DFT results

| crystal | symmetry | system | method | remark | result |
|---|---|---|---|---|---|
| pristine GaN(10-10) | - | Cl atom (in AlCl2; bonded to Al, and to Ga of the surface) of reacted AlCl3 (split into AlCl2 (on Ga and N) and Cl (on Ga)), adsorbed at an areal density of 1.01/nm² | PBEsol ΔSCF on r²SCAN+rVV10 geometries | its lab check passed, but had no case like this; other products may be lower | core-level Cl 2p3/2 binding energy (from the vacuum level of the adsorbate-free surface, calibrated to one measured line) 204.61 eV |
| boron nitride | F-43m, No. 216 | N self-interstitial, charge +1, D2d symmetry, local vibrational mode: the only one, mainly a stretch of N-N | HSE06 at r²SCAN's lattice | - | harmonic wavenumber 1729 cm-1 |